O atom in an interstitial site of the asymmetric 86° (8 -9 1 5)/(4 -3 -1 -15) GB in hcp Ru, stability rank 120 (of 143 sites, from the most stable down) by ML interatomic potential, 0.97 solute atoms per nm² of area by r²SCAN (remark: the solute changed the boundary's structure) → smallest distance between an oxygen atom and any ruthenium atom 1.94 Å, net Bader charge of the O solute atom -0.99 e, Voronoi atomic volume at the oxygen solute 10.4 Å³